First-principles data

DFT (r2SCAN) gives BaMn<sub>3</sub>S<sub>4</sub> (P2, monoclinic) a size of the bipolar splitting of 0.32 eV.

r2SCAN+U predicts that CrVO3 (R3c) has a size of the bipolar splitting of 0.00 eV.